Task: estimate the DFT-r2SCAN result for LaCu$_{3}$In$_{2}$ in Cmmm, #65.
Answer: imaginary part of the interband dielectric function at 0.5 eV 55, imaginary part of the interband dielectric function at 0.75 eV 38, imaginary part of the interband dielectric function at 1 eV 26, imaginary part of the interband dielectric function at 1.25 eV 25, imaginary part of the interband dielectric function at 1.5 eV 24 and imaginary part of the interband dielectric function at 2 eV 17

Q: What does DFT-r2SCAN give for La$_{4}$Ni$_{2}$GaGe$_{4}$ in C2/m, #12?
A: The imaginary part of the interband dielectric function at 0.5 eV is 45, the imaginary part of the interband dielectric function at 0.75 eV is 43, the imaginary part of the interband dielectric function at 1 eV is 35, the imaginary part of the interband dielectric function at 1.25 eV is 27, the imaginary part of the interband dielectric function at 1.5 eV is 26 and the imaginary part of the interband dielectric function at 2 eV is 19.

Task: estimate the DFT-r2SCAN result for CaCuAu$_{4}$Zn$_{2}$ in R$\bar{3}$m, #166.
Answer: imaginary part of the interband dielectric function at 3 eV 5.5 and imaginary part of the interband dielectric function at 5 eV 4.0

Q: What does DFT-r2SCAN give for ScTaB$_{3}$ in Cmcm, #63?
A: The imaginary part of the interband dielectric function at 3 eV is 13 and the imaginary part of the interband dielectric function at 5 eV is 9.3.

Q: What does DFT-r2SCAN give for Ca$_{3}$Zn$_{4}$ in Cmcm, #63?
A: The imaginary part of the interband dielectric function at 0.5 eV is 85, the imaginary part of the interband dielectric function at 0.75 eV is 50, the imaginary part of the interband dielectric function at 1 eV is 33, the imaginary part of the interband dielectric function at 1.25 eV is 27, the imaginary part of the interband dielectric function at 1.5 eV is 20 and the imaginary part of the interband dielectric function at 2 eV is 11.

Task: estimate the DFT-r2SCAN result for NiPd$_{3}$Zn$_{4}$ in I4/mmm, #139.
Answer: imaginary part of the interband dielectric function at 0.5 eV 38, imaginary part of the interband dielectric function at 0.75 eV 18, imaginary part of the interband dielectric function at 1 eV 13, imaginary part of the interband dielectric function at 1.25 eV 12, imaginary part of the interband dielectric function at 1.5 eV 11 and imaginary part of the interband dielectric function at 2 eV 13

Q: What does DFT-r2SCAN give for SrIr$_{4}$Zn$_{8}$ in I4/mmm, #139?
A: The imaginary part of the interband dielectric function at 0.5 eV is 54, the imaginary part of the interband dielectric function at 0.75 eV is 35, the imaginary part of the interband dielectric function at 1 eV is 26, the imaginary part of the interband dielectric function at 1.25 eV is 18, the imaginary part of the interband dielectric function at 1.5 eV is 12 and the imaginary part of the interband dielectric function at 2 eV is 8.8.

Q: What does DFT-r2SCAN give for Pd$_{3}$Ag in Pmm2, #25?
A: The imaginary part of the interband dielectric function at 0.5 eV is 95, the imaginary part of the interband dielectric function at 0.75 eV is 51, the imaginary part of the interband dielectric function at 1 eV is 35, the imaginary part of the interband dielectric function at 1.25 eV is 27, the imaginary part of the interband dielectric function at 1.5 eV is 22 and the imaginary part of the interband dielectric function at 2 eV is 16.

Task: estimate the DFT-r2SCAN result for BaAgAu$_{4}$ in F$\bar{4}$3m, #216.
Answer: imaginary part of the interband dielectric function at 0.5 eV 56, imaginary part of the interband dielectric function at 0.75 eV 34, imaginary part of the interband dielectric function at 1 eV 30, imaginary part of the interband dielectric function at 1.25 eV 28, imaginary part of the interband dielectric function at 1.5 eV 30 and imaginary part of the interband dielectric function at 2 eV 9.7

Q: What does DFT-r2SCAN give for quaternary Heusler MnFeCoGe?
A: The imaginary part of the interband dielectric function at 0.5 eV is 27, the imaginary part of the interband dielectric function at 0.75 eV is 11, the imaginary part of the interband dielectric function at 1 eV is 15, the imaginary part of the interband dielectric function at 1.25 eV is 10, the imaginary part of the interband dielectric function at 1.5 eV is 16 and the imaginary part of the interband dielectric function at 2 eV is 20.

Task: estimate the DFT-r2SCAN result for Sc$_{8}$PTe$_{4}$S$_{3}$ in R$\bar{3}$m, #166.
Answer: imaginary part of the interband dielectric function at 0.5 eV 62, imaginary part of the interband dielectric function at 0.75 eV 24, imaginary part of the interband dielectric function at 1 eV 8.4, imaginary part of the interband dielectric function at 1.25 eV 7.0, imaginary part of the interband dielectric function at 1.5 eV 8.2 and imaginary part of the interband dielectric function at 2 eV 14

Q: What does DFT-r2SCAN give for CaRh$_{2}$Al$_{2}$ in P4/mbm, #127?
A: The imaginary part of the interband dielectric function at 0.5 eV is 31, the imaginary part of the interband dielectric function at 0.75 eV is 25, the imaginary part of the interband dielectric function at 1 eV is 17, the imaginary part of the interband dielectric function at 1.25 eV is 17, the imaginary part of the interband dielectric function at 1.5 eV is 20 and the imaginary part of the interband dielectric function at 2 eV is 14.